First-principles data

Crystal & Case & Theory & Remark & Fermi level, counted upwards from the conduction band minimum, at which the ion takes two electrons and parts into a neutral O vacancy and a distant ion (charge +1) [eV] \\
\hline
single F-for-O substitution in a low-density model of amorphous InGaZnO4 at 5.24 g/cm³ & site: O, original bond lengths: O–Zn 2.02 and 2.04 Å, O–In 2.22 and 2.23 Å & HSE06 (relaxed in HSE06) & a learned potential made the glass; not checked against measurements; one site in one model & 0.61 \\